First-principles data

Formula & Symmetry & System & Functional & Remark & Result & experimental value \\
\hline
B2 MnNi & - & Al_Mn, 1 out of 16 & r2SCAN meta-GGA & - & ΔE_sub -0.60 eV & - \\
Sn₂NiCu₃Ag₂ & Pmm2, orthorhombic & - & HISS & - & DOS near EF (about ±0.4 eV) 0.257 states/eV per atom & - \\
InAgMg₂S₄ & Fmm2, orthorhombic & - & evGW0@r2SCAN & - & theoretical bandgap energy 3.17 eV & - \\
UFeGe & P21/m & - & DFT-LDA & - & DOS near EF (about ±0.4 eV) 1.525 states/eV per atom; spin polarization around the Fermi energy 22.24 %; maximum local spin moment 0.978 μ_B & - \\
Mo₂TiZrGe₂ & Pmn2₁, orthorhombic & - & PET-OMat-S (machine-learned potential) & - & atomic volume 16.8 A^3/atom & - \\
MnTa2S4Se2 & P3m1 & V substituting for Ta (site 1 of 2), 1 in 8 & HSE06 hybrid DFT & not the ground state; doubtful: it includes the strain energy of another functional's geometry & ΔE_sub 0.20 eV & - \\
AgCu4Al3 & P3m1 & (11-20) surface, 4.1 Å film & BEEF-vdW & doubtful: it includes the strain energy of another functional's geometry & surface energy per unit area 1.15 J/m^2 & - \\
Zr₆S₃Se₈Cl & - & ultrathin sheet, two dopants in close proximity & r2SCAN meta-GGA & doubtful & work function 4.97 eV & - \\
Al₆CrHf & P4/mmm, tetragonal & neutral Cr_Hf, cell size N_atoms = 32 & r2SCAN meta-GGA & - & DOS near EF (about ±0.4 eV) 0.349 states/eV per atom; spin polarization around the Fermi energy -12.45 %; net spin magnetic moment per cell 11.28 μ_B; maximum local spin moment 2.844 μ_B & - \\
pyrite-type PdN₂ & - & Sc_Pd, 1 out of 8 & r2SCAN meta-GGA & doubtful & length of lattice vector a 4.999 angstrom; ⟨dNN⟩ (dopant site, 6-fold coordination) 2.233 angstrom; atomic volume change ΔΩ/Ω0 -1.523 % & - \\
Mg3Sc4Rh & P4/mmm & neutral Sc vacancy (12-fold site), 32-atom cell, from the pure elements & DFT (PBEsol) & - & formation energy E_f 1.52 eV & - \\
K₃HWOS₄ & Pmn2₁, orthorhombic & I_S (site 2 of 3), 1 out of 16 & HSE06 hybrid DFT & - & ΔE_sub 0.45 eV & - \\
Mo₂Zr₂SiGe & P2₁/m, monoclinic & - & DFT (PBEsol) & - & bulk modulus B0 187 GPa & - \\
Fe4Pt5Ni4 & I4/m & - & PET-OMat-S (machine-learned potential) & - & C44 131.8 GPa; νH 0.018; longitudinal wave velocity of the polycrystalline aggregate 3.643 km s⁻¹; vt (polycrystal) 2.552 km s⁻¹; elastic Debye temperature θD 353.5 K & - \\
Rh2Co4Pt & R3m & (11-20) surface, 6.5 Å film & r2SCAN meta-GGA & - & theoretical bandgap energy 0.00 eV & - \\
Al₂SiSe(110) & I4̄2d, tetragonal & t_film = 6.0 Å & r2SCAN+D3(BJ) & - & work function 5.08 eV & - \\
Mg14NiSn & Amm2 & neutral Mg vacancy (site 2 of 7), 32-atom cell, from the pure elements & HSE06 hybrid DFT & doubtful: it includes the strain energy of another functional's geometry & formation energy E_f 0.76 eV & - \\
MgCa₃O₄ & Pmmm, orthorhombic & Li_Mg, 1 out of 4 & BLYP+U & doubtful & net spin magnetic moment per cell 0.465 μ_B; maximum local spin moment 0.035 μ_B & - \\
La2Co3PtAs4 & P-4m2 & neutral As vacancy (site 3 of 3), 30-atom cell, from the pure elements & SOGGA & doubtful: it includes the strain energy of another functional's geometry & formation energy E_f 4.45 eV & - \\
delta-Al₃Ni₂ & - & - & BEEF-vdW & - & theoretical bandgap energy 0.00 eV & - \\
TaCu2Zn3 & P4/mmm & (110) surface, 8.0 Å film & r2SCAN meta-GGA & - & DOS near EF (about ±0.2 eV) 0.448 states/eV per atom & - \\
Ni₂PdPt₂Fe₅ & P4/mmm, tetragonal & - & PET-OMat-S (machine-learned potential) & - & atomic volume 12.7 A^3/atom & - \\
Pb3Zn3V2TeO14 & P321 & - & HISS & - & theoretical largest eigenvalue gap in the neighborhood of the Fermi level 4.807 eV; theoretical E_gap (HOMO-LUMO) 4.807 eV & band gap = 3.68 eV (trigonal) \\
TlHgKTe & F4̄3m, cubic & I_Te, 1 out of 8 & MACE-MPA-0 (machine-learned potential) & - & ΔE_sub -0.57 eV & - \\
SrCaZn2Si2 & P-3m1 & (11-20) surface, 4.2 Å film & r2SCAN meta-GGA & doubtful: the gap is so narrow that the bands may be crossed or inverted & theoretical direct band gap 0.140 eV & - \\
VScSb(001) & Pnma, orthorhombic & t_film = 12.6 Å & PBEsol+DMFT & - & largest lasting magnetic moment of any d shell in the paramagnetic regime 1.337 μ_B; largest instantaneous d-electron local moment 2.391 μ_B; quasiparticle mass enhancement factor m*/mb 1.708 & - \\
hexagonal Ga₂S₃ & - & Br_S (site 3 of 3), 1 out of 18 & PET-OMat-S (machine-learned potential) & - & ΔE_sub 0.27 eV & - \\
InSc₂N₃ & C2/c, monoclinic & neutral V_Sc (site 2 of 2), cell size N_atoms = 36 & r2SCAN meta-GGA & - & theoretical E_gap (HOMO-LUMO) 0.000 eV & - \\
BaLiP(112̄0) & P6₃/mmc, hexagonal & t_film = 11.2 Å & r2SCAN meta-GGA & - & CBM depth below vacuum 2.02 eV & - \\
Zn₂HgS₃ & R3, rhombohedral & neutral V_Hg (site 1 of 2), 24-atom cell, μi = μi(pure element) & MS1 & doubtful: it includes the strain energy of another functional's geometry & formation energy E_f 2.62 eV & - \\
AlGaInP₃ & Cc, monoclinic & - & WC & doubtful & effective mass of electrons 0.35 m_0 & - \\
Ge₈S₃Se₅ & Pm, monoclinic & Sb_S (site 2 of 3), 1 out of 6 & PET-OMat-S (machine-learned potential) & doubtful: it includes the strain energy of another functional's geometry & ΔE_sub 1.22 eV & - \\